compound & symmetry & system & theory & remark & result \\
\hline
Au$_{4}$PtPdCa & I$\bar{4}$m2, No. 119 & - & HISS+SOC & - & electronic DOS in a window of about ±0.4 eV centered on the Fermi energy 0.279 states/eV per atom \\
Rh$_{3}$GeBi$_{2}$ & Cm, No. 8 & Pb$_{Bi}$, 1 in 12 & AM05 & - & electronic DOS in a window of about ±0.4 eV centered on the Fermi energy 0.545 states/eV per atom \\
AlIn$_{4}$PSb$_{4}$ & R3m, No. 160 & - & LDA & - & electronic DOS in a window of about ±0.4 eV centered on the Fermi energy 0.060 states/eV per atom \\
IrPtBaGe$_{2}$ & I$\bar{4}$m2, No. 119 & - & r2SCAN+SOC & - & electronic DOS in a window of about ±0.4 eV centered on the Fermi energy 0.413 states/eV per atom \\
Zr2IrCo & R-3m & neutral Zr vacancy, 32-atom cell & r2SCAN & - & electronic DOS in a window of about ±0.4 eV centered on the Fermi energy 0.511 states/eV per atom; spin polarization near the Fermi level 1.75 %; cell spin magnetic moment 0.222 μB; largest on-site spin moment 1.676 μB \\
Ni$_{2}$B & I4/mmm, No. 139 & - & PBEsol & - & electronic DOS in a window of about ±0.4 eV centered on the Fermi energy 0.411 states/eV per atom \\
Ga$_{2}$InTi$_{5}$ & I4/mcm, No. 140 & Va$_{In}^{×}$, 32-atom cell & optPBE-vdW & - & electronic DOS in a window of about ±0.4 eV centered on the Fermi energy 1.169 states/eV per atom \\
Pd$_{3}$Co$_{5}$ & R3m, No. 160 & Cu$_{Co}$ (site 3 of 5), 5% Cu & PBEsol & - & electronic DOS in a window of about ±0.4 eV centered on the Fermi energy 1.114 states/eV per atom; spin polarization near the Fermi level -64.52 %; cell spin magnetic moment 36.94 μB; largest on-site spin moment 1.949 μB \\
Pt2SSe3 & P3m1 & Br substituting for Se (site 1 of 3), 16.7% Br & SCAN & - & electronic DOS in a window of about ±0.4 eV centered on the Fermi energy 0.319 states/eV per atom \\
Co2HfSi2 & I4/mmm & Al substituting for Si, 1 in 10 & r2SCAN & - & electronic DOS in a window of about ±0.4 eV centered on the Fermi energy 0.471 states/eV per atom \\
Ag$_{3}$Au$_{2}$ & I4/mmm, No. 139 & Pt$_{Ag}$ (next to 4 Ag and 8 Au), 1 in 15 & PBEsol & - & electronic DOS in a window of about ±0.4 eV centered on the Fermi energy 0.262 states/eV per atom \\
ordered MnGa$_{0.25}$Al$_{0.75}$ & Pmmm, No. 47 & Va$_{Mn}^{×}$ (next to 8 Al and 4 Mn), 32-atom cell & EV93 & - & electronic DOS in a window of about ±0.4 eV centered on the Fermi energy 0.583 states/eV per atom; spin polarization near the Fermi level -36.07 %; cell spin magnetic moment 38.62 μB; largest on-site spin moment 2.858 μB \\
FeCaO$_{2}$Cl & C2/m, No. 12 & - & PBEsol & not the ground state; doubtful: the moment doesn't fit the electron count, so bands are partly filled on this k-mesh & electronic DOS in a window of about ±0.4 eV centered on the Fermi energy 0.416 states/eV per atom; spin polarization near the Fermi level -45.57 %; largest on-site spin moment 3.062 μB \\
RhWNb$_{6}$ & Pm$\bar{3}$, No. 200 & - & HISS & - & electronic DOS in a window of about ±0.4 eV centered on the Fermi energy 0.684 states/eV per atom \\
Ni$_{4}$Pt$_{3}$Co$_{2}$ & C2/m, No. 12 & Va$_{Pt}^{×}$ (next to 3 Co, 7 Ni and 2 Pt), 36-atom cell & r2SCAN & - & electronic DOS in a window of about ±0.4 eV centered on the Fermi energy 0.905 states/eV per atom; spin polarization near the Fermi level -67.25 %; cell spin magnetic moment 32.54 μB; largest on-site spin moment 2.118 μB \\
AuNi$_{2}$La$_{2}$ & Cmmm, No. 65 & Ba$_{La}$, 25% Ba & HSE06 & - & electronic DOS in a window of about ±0.4 eV centered on the Fermi energy 0.535 states/eV per atom \\
Pt$_{5}$ScSi & P4/mmm, No. 123 & Pt$_{i}^{×}$, 28-atom cell & optB86b-vdW & - & electronic DOS in a window of about ±0.4 eV centered on the Fermi energy 0.424 states/eV per atom \\
RuCo2Al3 & P4/mmm & - & vdW-DF-cx & - & electronic DOS in a window of about ±0.4 eV centered on the Fermi energy 0.522 states/eV per atom \\
BiZr & P2$_{1}$3, No. 198 & - & r2SCAN+D3(BJ)-ATM+SOC & - & electronic DOS in a window of about ±0.4 eV centered on the Fermi energy 0.474 states/eV per atom \\
Pt2BiTe3 & P-3m1 & Sn substituting for Bi, 1 in 6 & mBEEF & - & electronic DOS in a window of about ±0.4 eV centered on the Fermi energy 0.411 states/eV per atom \\
Zr$_{2}$Hf$_{3}$Sc & P$\bar{6}$2m, No. 189 & Va$_{Zr}^{×}$, 48-atom cell & r2SCAN+D3(BJ)-ATM & - & electronic DOS in a window of about ±0.4 eV centered on the Fermi energy 0.858 states/eV per atom \\
Ni3AuO & Pm-3m & - & PBEsol & - & electronic DOS in a window of about ±0.4 eV centered on the Fermi energy 1.373 states/eV per atom \\
Al$_{4}$Ga$_{2}$PdY & P4/mmm, No. 123 & - & PBEsol & - & electronic DOS in a window of about ±0.4 eV centered on the Fermi energy 0.237 states/eV per atom \\
Ti7Nb3Ga3Sb3 & P-62m & - & r2SCAN & doubtful: the average over energy may be far from the value at the Fermi level itself, and can even change the other way & electronic DOS in a window of about ±0.4 eV centered on the Fermi energy 0.783 states/eV per atom \\
Mo$_{2}$NbSe$_{6}$ & Cm, No. 8 & - & HSE03 & - & electronic DOS in a window of about ±0.4 eV centered on the Fermi energy 0.318 states/eV per atom \\
AlZrMg$_{14}$ & Amm2, No. 38 & Ag$_{Mg}$ (site 5 of 7), 1 in 28 & AM05 & - & electronic DOS in a window of about ±0.4 eV centered on the Fermi energy 0.449 states/eV per atom \\
Zn$_{2}$Au$_{2}$LaBa & P$\bar{3}$m1, No. 164 & Ga$_{Zn}$, 12.5% Ga & AM05 & - & electronic DOS in a window of about ±0.4 eV centered on the Fermi energy 0.690 states/eV per atom \\
NiPdZr$_{2}$Ge$_{4}$ & Pm, No. 6 & - & HSE06 & - & electronic DOS in a window of about ±0.4 eV centered on the Fermi energy 0.274 states/eV per atom \\
Mo$_{4}$W$_{3}$Ta & Pmmm, No. 47 & Va$_{W}^{×}$ (site 1 of 2), 32-atom cell & r2SCAN+SOC & - & electronic DOS in a window of about ±0.4 eV centered on the Fermi energy 0.541 states/eV per atom \\
Ta2Mn3Ge & R-3m & - & PBEsol & - & electronic DOS in a window of about ±0.4 eV centered on the Fermi energy 0.954 states/eV per atom; spin polarization near the Fermi level 45.99 %; largest on-site spin moment 1.118 μB \\
Sn$_{2}$In$_{3}$AuNi$_{6}$ & Pmm2, No. 25 & Si$_{Sn}$ (site 1 of 2), 1 in 4 & HSE06 & - & electronic DOS in a window of about ±0.4 eV centered on the Fermi energy 0.410 states/eV per atom \\
AlB2-type NbB$_{2}$ & - & S$_{B}$, 1 in 16 & HSE12s & - & electronic DOS in a window of about ±0.4 eV centered on the Fermi energy 0.351 states/eV per atom \\